barium tellurite (P21/c) by r2SCAN meta-GGA → electron DOS effective mass 2.7 m0, Nc at 300 K 1.1e+20 per cm³, energy difference between the first and second conduction bands 0.11 eV, hole eff. mass 7.3 m0, hole DOS mass mdh 19 m0, effective density of states in the valence band at 300 K 2.1e+21 per cm³
SrLaCoFeO6 (Cm) by r²SCAN+U → electron DOS effective mass 0.78 m0, Nc at 300 K 1.7e+19 per cm³, energy difference from the first conduction band to the next with the same spin 1.89 eV, energy of the opposite-spin conduction band minimum above the CBM 0.74 eV, hole eff. mass 0.47 m0, hole DOS mass mdh 1.7 m0
Ba3MnPu2O9 (P321) by r²SCAN+U → average Bader charge of Ba 1.59 e, average Bader charge of Mn 1.67 e, average Bader charge of Pu 2.49 e, average Bader charge of O -1.27 e
CaV4O4(PO4)4 (P-1) by r²SCAN+U → hole mass mh at 13 degrees from [011] 1.4 m0, hole mass 9° off the bc-plane normal 2.7 m0, hole mass mh at 10 degrees from [01−1] 10 m0
LaSe8Y6 (Fm-3m) by r²SCAN+rVV10 → density of states at the Fermi energy 0.34 per eV per atom
Cs2VI2Cl4 (Immm) by HSE06 hybrid DFT → size of the largest magnetic moment inside any vanadium atomic sphere 0.99 μB
HfIn5Rh (P4/mmm) by r2SCAN meta-GGA → ⟨ε2^inter⟩ (800–2500 nm) 26
Ag6AlCa12 (Im-3) by r2SCAN meta-GGA → density of states at the Fermi energy 0.75 per eV per atom
Ca3N6Sc2Ta (C2/m) by r2SCAN meta-GGA → Ca 3d contribution to N(EF) in states per eV per Ca atom 0.12, Sc 3d contribution to N(EF) in states per eV per Sc atom 0.068, Ta 5d contribution to N(EF) in states per eV per Ta atom 0.051, N 2p contribution to N(EF) in states per eV per N atom 0.66
GaMnPtV (F-43m) by r2SCAN meta-GGA → unscreened Drude plasma frequency ħω_p 4.61 eV, lowest plasmon energy 1.06 eV, above-plasmon transparency window width 0.00 eV, solar absorptance of an opaque sample 51 %, T_vis of a 10 nm film 21 %, ⟨ε2^inter⟩ (800–2500 nm) 6.5
Li2MgNpS4 (P2/m) by r2SCAN meta-GGA → VB1–VB2 splitting in the spin channel of the VBM 0.13 eV
C16H26N2O7 (P1) by r²SCAN+rVV10 → heat of formation -0.41 eV per atom
PtCu15Zn4 (P4/mmm) by r2SCAN meta-GGA → Pt 5d contribution to N(EF) in states per eV per Pt atom 0.22, Cu 3d contribution to N(EF) in states per eV per Cu atom 0.097, Zn 3d contribution to N(EF) in states per eV per Zn atom 0.007
double perovskite YNMO by r²SCAN+U → electron occupation of the 2p subshell per oxygen atom 5.0, mean energy of the filled oxygen 2p states measured from the valence band edge -2.68 eV
As3Ca2Cu4Pd (P-4m2) by r2SCAN meta-GGA → ratio of absorption cross-section to particle volume for a small sphere suspended in water at wavelengths of 400 to 700 nm 17 μm²/μm³, ratio of absorption cross-section to particle volume for a small sphere suspended in water at wavelengths of 700 to 1350 nm 7.3 μm²/μm³
CuIrSr2 (R3m) by r²SCAN+rVV10 → bulk resistivity times mean free path along the axis where the product is largest 39.6 ×10⁻¹⁶ Ω m²